{"formula": "Ge3Si2O(PO4)6", "sg": "P-31c", "xc": "r2SCAN meta-GGA", "mean Bader basin volume V_Bader of Ge [Å3]": 5.6, "mean Bader basin volume V_Bader of Si [Å3]": 2.7, "mean Bader basin volume V_Bader of P [Å3]": 2.7, "mean Bader basin volume V_Bader of O [Å3]": 15.4}
{"formula": "LiRhH3", "sg": "Pm-3m", "xc": "r2SCAN meta-GGA", "mean Bader basin volume V_Bader of Li [Å3]": 3.6, "mean Bader basin volume V_Bader of Rh [Å3]": 18.8, "mean Bader basin volume V_Bader of H [Å3]": 5.6}
{"formula": "Ba2AlH7", "sg": "C2/c", "xc": "r2SCAN meta-GGA", "mean Bader basin volume V_Bader of Ba [Å3]": 26.8, "mean Bader basin volume V_Bader of Al [Å3]": 4.5, "mean Bader basin volume V_Bader of H [Å3]": 11.8}
{"formula": "Sr2MnAlTe5", "sg": "Cmc21", "xc": "r2SCAN+rVV10", "mean Bader basin volume V_Bader of Sr [Å3]": 20.7, "mean Bader basin volume V_Bader of Mn [Å3]": 14.4, "mean Bader basin volume V_Bader of Al [Å3]": 8.1, "mean Bader basin volume V_Bader of Te [Å3]": 44.6}
{"formula": "Na4GaBr5", "sg": "C2/m", "xc": "r2SCAN+rVV10", "mean Bader basin volume V_Bader of Na [Å3]": 9.6, "mean Bader basin volume V_Bader of Ga [Å3]": 23.2, "mean Bader basin volume V_Bader of Br [Å3]": 40.9}
{"formula": "Sc4Rh2CuAg", "sg": "R-3m", "xc": "r2SCAN meta-GGA", "mean Bader basin volume V_Bader of Sc [Å3]": 10.9, "mean Bader basin volume V_Bader of Rh [Å3]": 26.6, "mean Bader basin volume V_Bader of Cu [Å3]": 19.7, "mean Bader basin volume V_Bader of Ag [Å3]": 23.1}
{"formula": "V4AlC2", "sg": "Cmcm", "xc": "r2SCAN meta-GGA", "mean Bader basin volume V_Bader of V [Å3]": 10.4, "mean Bader basin volume V_Bader of Al [Å3]": 15.0, "mean Bader basin volume V_Bader of C [Å3]": 11.2}
{"formula": "CsTlIn2Br8", "sg": "I-4", "xc": "r2SCAN+rVV10", "mean Bader basin volume V_Bader of Cs [Å3]": 37.0, "mean Bader basin volume V_Bader of Tl [Å3]": 32.5, "mean Bader basin volume V_Bader of In [Å3]": 18.1, "mean Bader basin volume V_Bader of Br [Å3]": 40.9}